First-principles data

| Crystal | Symmetry | System | measured | Method | Remark | Result |
|---|---|---|---|---|---|---|
| orthorhombic Al$_{3}$CoHf$_{2}$Ni$_{2}$Zr | Amm2, #38 | - | - | DFT-r2SCAN | - | density ρ 8.397 g/cc; ⟨d$_{NN}$⟩ 2.550 angstrom; a 3.495 angstrom; cell parameter along the b axis 11.79 angstrom; c-axis length 6.774 angstrom; average bond length from Zr to its 11 closest atoms 2.857 angstrom |
| tetragonal Cu$_{8}$Si | I4/mmm, #139 | - | - | DFT-HSE06 | doubtful: it includes the strain energy of another functional's geometry | E$_{f}$ 0.0 eV atom⁻¹ |
| orthorhombic S$_{3}$Sc$_{2}$ | Fddd, #70 | ruthenium dopant on a scandium site ($\mathrm{Ru_{Sc}}$) (site 2 of 2), 1/16 substitution | undoped S3Sc2 (Fddd): band gap = 2.8 eV | DFT-HSE06 | doubtful | calculated widest band gap in the vicinity of the Fermi level 1.465 eV |
| MoIr3Al2 | P4/mmm | (110) surface, 10.2 Å film | - | DFT-HSE06 | - | calculated E$_{g}$ 0.0 eV |
| Se4TeO | C2 | - | - | EV93 | - | m$_{h}$* (harmonic average over directions) 0.480 m_e; median energy of optical excitations 2.916 eV |
| (010)-oriented orthorhombic ordered Mg$_{0.5}$Zn$_{0.5}$S surface | Pmc2$_{1}$, #26 | slab thickness = 20.3 Å | - | DFT-HSE06 | - | ionisation energy 6.7 eV |
| (010)-oriented orthorhombic Na$_{2}$PtS$_{2}$ surface | Immm, #71 | slab thickness = 13.2 Å | - | HISS+SOC | doubtful: it includes the strain energy of another functional's geometry | surface energy per unit area 0.4 J m-2 |
| tetragonal GeSe$_{2}$ | I$\bar{4}$2d, #122 | palladium dopant on a germanium site ($\mathrm{Pd_{Ge}}$), 1/16 substitution | - | r2SCANh | - | calculated HOMO-LUMO gap 0.886 eV; M$_{tot}$ per cell 2 Bohr magnetons; maximum site-projected spin moment 0.485 Bohr magnetons |
| (010)-oriented monoclinic S$_{2}$SnSr surface | P2$_{1}$/m, #11 | slab thickness = 4.1 Å | - | HSE06+BSE | - | binding energy of the first direct exciton 1.118 eV; E$_{opt}$ (first bright exciton) 1.989 eV |
| hexagonal S$_{2}$Se$_{6}$TaW$_{3}$ | P$\bar{6}$m2, #187 | neutral sulfur self-interstitial ($\mathrm{S_{i}}$), 48-atom host supercell | - | DFT (LDA) | - | mean density of states in a window of roughly ±0.4 eV centred on E$_{F}$ 0.199 states/eV per atom |
| (001)-oriented cubic NpSe surface | Fm$\bar{3}$m, #225 | slab thickness = 11.4 Å | - | DFT (LDA) | doubtful: it includes the strain energy of another functional's geometry | surface energy per unit area 1.0 J m-2 |
| NpAs | Fm-3m | (001) surface, 11.4 Å film | - | DFT-PBEsol | - | ⟨d$_{NN}$⟩ 2.823 angstrom; distance between the top and bottom atomic planes of the slab 8.859 angstrom; min. internuclear distance 2.786 angstrom |
| trigonal GaRu$_{3}$Ti$_{2}$ | P$\bar{3}$m1, #164 | germanium dopant on a gallium site ($\mathrm{Ge_{Ga}}$), 1/6 substitution | - | rev-vdW-DF2 | doubtful: it includes the strain energy of another functional's geometry | substitution energy -0.1 eV |
| monoclinic ordered MoS$_{0.5}$Te$_{1.5}$ | C2/m, #12 | nanosheet, N = 4 layers | - | HLE17 | - | calculated E$_{g}$ 0.7 eV |
| tetragonal ordered CdS$_{0.2}$Se$_{0.8}$ | I$\bar{4}$, #82 | - | - | Stillinger-Weber (force field) | - | C44 37.72 GPa; Poisson's ratio (Hill) 0.249; longitudinal acoustic velocity (polycrystalline average) 4.213 km/s; v$_{t}$ (polycrystal) 2.434 km/s; Debye temperature Θ$_{D}$ from the average sound velocity 267.9 K |
| orthorhombic AgCa$_{6}$Pt$_{5}$ | Cmmm, #65 | - | - | HISS | - | calculated E$_{g}$ 0.0 eV |
| hexagonal Co$_{12}$HfSi$_{8}$Ti | P$\bar{6}$m2, #187 | - | - | DFT (LDA) | - | calculated E$_{g}$ 0.0 eV |
| La2WMoC3 | Cm | - | - | r2SCAN+SOC | - | mean density of states in a window of roughly ±0.4 eV centred on E$_{F}$ 0.453 states/eV per atom |
| hexagonal Rh$_{3}$Ru$_{4}$ | P6$_{3}$/m, #176 | - | - | PET-OMat-S (machine-learned potential) | - | lowest zone-center optical phonon frequency (negative if imaginary) 136.6 cm-1 |
| orthorhombic MoRu$_{5}$ | Amm2, #38 | niobium dopant on a molybdenum site ($\mathrm{Nb_{Mo}}$), 1/6 substitution | - | DFT-r2SCAN | - | substitution energy -0.2 eV |
| (010)-oriented orthorhombic HfNb$_{2}$P surface | Cmcm, #63 | slab thickness = 14.7 Å | - | DFT-r2SCAN | - | mean density of states in a window of roughly ±0.2 eV centred on E$_{F}$ 0.621 states/eV per atom |
| (11$\bar{2}$0)-oriented rhombohedral CrFrSe$_{2}$ surface | R3m, #160 | slab thickness = 5.8 Å | - | revTPSS | doubtful: it includes the strain energy of another functional's geometry | surface energy per unit area 0.3 J m-2 |
| (10$\bar{1}$0)-oriented trigonal Cu$_{2}$RhSc$_{3}$ surface | P$\bar{3}$m1, #164 | slab thickness = 3.9 Å | - | DFT-PBEsol | - | surface energy per unit area 1.6 J m-2 |
| orthorhombic OSiTi$_{3}$ | Cmcm, #63 | bromine dopant on an oxygen site ($\mathrm{Br_{O}}$), 1/6 substitution | - | HSEsol | - | mean density of states in a window of roughly ±0.4 eV centred on E$_{F}$ 0.333 states/eV per atom |